amorphous In-Ga-Zn oxide (In:Ga:Zn = 10:1:1), O atom (bonded to 2 Ga and 1 Zn; 2.87 Å from the defect) at interstitial H (charge +1; as a hydroxyl; nearest metals Zn at 2.4 Å, In at 2.6 Å, Ga at 2.6 Å, In at 2.7 Å and In at 2.8 Å)
functional: LAK on r2SCAN geometries
remark: such values missed their lab check; a learned potential made the glass
¹⁷O quadrupolar coupling constant C_Q: 4.13 MHz

In-Zn-O in the amorphous phase (In:Zn at. ratio 1:2), O atom (bonded to 2 In and 2 Zn; 2.83 Å from the defect) at interstitial H (charge +1; as a hydroxyl; nearest metals Zn at 2.5 Å, Zn at 2.6 Å, In at 2.6 Å, In at 2.6 Å and Zn at 2.8 Å)
functional: r2SCAN
remark: such values missed their lab check; a learned potential made the glass
¹⁷O quadrupolar coupling constant C_Q: 1.59 MHz
EFG asymmetry parameter η: 0.12

In-Ga-O in the amorphous phase (In:Ga at. ratio 1:5), O atom (bonded to 3 Ga; 3.14 Å from the defect) at an O vacancy holding one H (charge -1; as H on metal; the missing O was bonded to 3 Ga; nearest metals Ga at 2.1 Å, Ga at 2.2 Å, Ga at 2.3 Å, Ga at 3.1 Å and Ga at 3.7 Å)
functional: r2SCAN
remark: such values missed their lab check; a learned potential made the glass; metals trap two of the electrons, and in HSE06 such forms are almost never as stable as charge +1; includes a lasting rearrangement of the glass
¹⁷O quadrupolar coupling constant C_Q: 4.58 MHz
EFG asymmetry parameter η: 0.76

amorphous InGaZnO4 of low density (4.75 g/cm³), O atom (bonded to 1 In and 2 Ga at 1.84 to 2.14 Å), defect-free, quenched sample 5
functional: HSE06 on r2SCAN geometries
remark: such values missed their lab check; a learned potential made the glass
¹⁷O quadrupolar coupling constant C_Q: 2.97 MHz